Calculated properties

Task: estimate the RPBE ΔSCF on r²SCAN+rVV10 geometries result for a surface Ni atom (bonded to 6 Si, and to Co of the adsorbate; 1.4 Å below the adsorbate-free surface's top heavy atom) beside intact adsorbed CoCp(CO)2 on bare (010) surface of NiSi (space group Pnma, b < a and b < c) (coverage 0.89 × 10¹⁴ cm⁻²) (remark: its lab check passed, but had no case like this; the thin slab distorts; the surface is metastable, as it has a lower form; partly dissociated, with a bond stretched by over 18%).
Answer: Ni 2p3/2 binding energy shift relative to the substrate peak -0.31 eV